Computed values

formula	symmetry	functional	remark	enthalpy of mixing ΔH_mix from the Pmm2 end members TaNbW2Se8 and TaNbW2S8 [meV/atom]
monoclinic TaNbW2Se3S5	Pm	rev-vdW-DF2	doubtful: it includes the strain energy of another functional's geometry	-2.688